BaCaO2 (space group R-3m) | a search for hops corrected in HSE06 (with a learned potential, which alone relaxed some or all structures) | HSE06-calculated migration energy Em of H_i along the easiest route 0.404 eV
BaSrZnWO6 (space group F-43m) | HSE06 (on a learned potential's structures, which DFT didn't relax again where its forces were small, with any size correction from that potential's own relaxations, and in HSE06's lattice) (remark: here with no correction for the supercell's size) | HSE06-calculated migration energy Em of H_i along the easiest route 0.686 eV
Li2HfWO6 (space group R3) | a search for hops corrected in HSE06 (with a learned potential, which alone relaxed some or all structures) | HSE06-calculated migration energy Em of H_i along the easiest route 0.652 eV
wolframite-type manganese molybdate, ion: H, by: interstitial, directions: 1 | a search for hops corrected in HSE06 (with a learned potential, which alone relaxed some or all structures) (remark: here with no correction for the supercell's size) | HSE06-calculated migration energy Em of H_i along the easiest route 0.892 eV
CaCrO4 (space group I41/amd) | HSE06 (on a learned potential's structures, which DFT didn't relax again where its forces were small, with any size correction from that potential's own relaxations, and in HSE06's lattice) | HSE06-calculated migration energy Em of H_i along the easiest route 0.202 eV
Hf2MoO6 (space group P-1) | a search for hops corrected in HSE06 (with a learned potential, which alone relaxed some or all structures) | HSE06-calculated migration energy Em of H_i along the easiest route 0.947 eV
NaLuTi2O6 (space group Pmn21), ion: H, by: interstitial, directions: 1 | a search for hops corrected in HSE06 (with a learned potential, which alone relaxed some or all structures) | HSE06-calculated migration energy Em of H_i along the easiest route 0.607 eV
calcium oxide | a search for hops corrected in HSE06 (with a learned potential, which alone relaxed some or all structures) | HSE06-calculated migration energy Em of H_i along the easiest route 0.648 eV